4H-SiC, Nb on the Si site, 4H polytype, charge -1, spin 1, on the quasi-cubic site of Si, about C3v symmetry, nucleus: Si with 4 C at 1.85 to 1.91 Å, 3.3 Å from the atom with the most spin, mean of 3 alike
functional: DD-PBE0 on HSE06 geometries
remark: the isotropic part lacks core polarization
²⁹Si a$_{iso}$: -22.6 MHz
anisotropic part b of the silicon-29 hyperfine interaction (where A∥ = a + 2b): -0.72 MHz